First-principles data

## gaseous AuMe(CO), name: carbonyl(methyl)gold
binary-encounter-Bethe (BEB) theory on G0W0 levels//ωB97X-D3(BJ) results
remark: not checked against measurements
k_ion (Maxwellian electrons, kBT = 2 eV): 3.4e-16 m³/s
k_ion (Maxwellian electrons, kBT = 3 eV): 2.8e-15 m³/s
k_ion (Maxwellian electrons, kBT = 5 eV): 1.8e-14 m³/s
k_ion (Maxwellian electrons, kBT = 10 eV): 8.9e-14 m³/s